Simulation summary

V5Ru6Rh [Immm] / DFT (r2SCAN) / shortest V–Ru bond length 2.48 Å / shortest V–Rh bond length 2.67 Å
MnAlO5P [P2_1/c, no. 14] / r²SCAN+U / shortest P–O bond length 1.53 Å / shortest Al–O bond length 1.74 Å / shortest Mn–O bond length 2.13 Å
UHSeI [R3m, no. 160] / r²SCAN+rVV10 / shortest U–H bond length 2.27 Å / shortest U–Se bond length 2.84 Å / shortest H–I bond length 3.06 Å
Sc3PTe2 [C2/c, no. 15] / DFT (r2SCAN) / shortest Sc–P bond length 2.63 Å / shortest Sc–Te bond length 2.87 Å
AlPd4Sc2La [R-3m, no. 166] / DFT (r2SCAN) / shortest Pd–Al bond length 2.55 Å / shortest Sc–Pd bond length 2.67 Å / shortest La–Pd bond length 3.18 Å
BiLa5 [Cmmm, no. 65] / DFT (r2SCAN) / shortest La–Bi bond length 3.56 Å / NN La–La separation 3.56 Å
RuZnSr2O6 [P2_1/c, no. 14] / DFT (r2SCAN) / shortest Ru–O bond length 1.91 Å / shortest Zn–O bond length 2.06 Å / shortest Sr–O bond length 2.54 Å
RbOH·H2O [P2_1/c, no. 14] / DFT (r2SCAN) / shortest O–H bond length 0.97 Å / shortest Rb–O bond length 2.92 Å
CuS2BrO8 [C2/m, no. 12] / r²SCAN+rVV10 / shortest S–O bond length 1.43 Å / shortest Cu–O bond length 1.93 Å / shortest Br–O bond length 1.97 Å
RuW3V4 [Pmmm, no. 47] / DFT (r2SCAN) / shortest V–Ru bond length 2.61 Å / shortest V–W bond length 2.62 Å
LaBiO3 [Pnma] / DFT (r2SCAN) / shortest Bi–O bond length 2.12 Å / shortest La–O bond length 2.42 Å
Ti5Ir3 [P4/mmm] / DFT (r2SCAN) / shortest Ti–Ir bond length 2.67 Å
Nb2PbF11 [Ibam, no. 72] / DFT (r2SCAN) / shortest Nb–F bond length 1.94 Å / shortest Pb–F bond length 2.52 Å
Ag2Na3KAs2 [Pm, no. 6] / DFT (r2SCAN) / shortest Ag–As bond length 2.54 Å / shortest Na–As bond length 3.01 Å / NN Na–Na separation 3.18 Å / shortest K–As bond length 3.21 Å
Ta2NbMo [Fm-3m] / DFT (r2SCAN) / shortest Ta–Mo bond length 2.82 Å / shortest Ta–Nb bond length 2.82 Å
Cu3La4Ge [Pmm2, no. 25] / DFT (r2SCAN) / NN Cu–Cu separation 2.54 Å / shortest Cu–Ge bond length 2.63 Å / shortest La–Cu bond length 3.05 Å
PdFrF5 [Imma, no. 74] / DFT (r2SCAN) / shortest Pd–F bond length 1.90 Å / shortest Fr–F bond length 3.03 Å
Cu2RbSbBr6 [R-3, no. 148] / r²SCAN+rVV10 / shortest Cu–Br bond length 2.34 Å / shortest Sb–Br bond length 2.82 Å / shortest Rb–Br bond length 3.36 Å
RuFeLaSi2 [I-4m2, no. 119] / DFT (r2SCAN) / shortest Fe–Si bond length 2.38 Å / shortest Ru–Si bond length 2.38 Å / shortest La–Si bond length 3.20 Å
C11H8HgI3N3O [C2/m, no. 12] / r²SCAN+rVV10 / shortest Hg–N bond length 2.48 Å / shortest Hg–I bond length 2.64 Å
Co2Hf3Sc2 [C2/m, no. 12] / DFT (r2SCAN) / shortest Hf–Co bond length 2.58 Å / shortest Sc–Co bond length 2.67 Å
ThCeS4 [P4/mmm, no. 123] / DFT (r2SCAN) / shortest Ce–S bond length 2.86 Å / shortest Th–S bond length 2.88 Å
Rb3SrP2O8 [C2/m, no. 12] / DFT (r2SCAN) / shortest P–O bond length 1.54 Å / shortest Sr–O bond length 2.46 Å / shortest Rb–O bond length 2.76 Å
Ni7Si2P5 [Pbcn, no. 60] / DFT (r2SCAN) / shortest Ni–P bond length 2.20 Å / shortest Ni–Si bond length 2.26 Å